Computed values

r2SCAN+rVV10 run on dried amorphous SiO2, with strained, exposed Si and 1.4 free OH per nm², C atom (bonded to 2 H and 2 C) of intact adsorbed (2,4-dimethylpentadienyl)(ethylcyclopentadienyl)ruthenium, coverage 0.69 per nm² (remark: one small patch, and a learned potential made the glass; the surface is metastable, as it has a lower form) finished: smallest bonded C–H distance = 1.09 angstrom, largest bonded C–H distance = 1.10 angstrom, d_min(C–C) = 1.50 angstrom, maximum C–C bond length = 1.52 angstrom, height above the topmost non-hydrogen atom of the adsorbate-free surface = 4.1 angstrom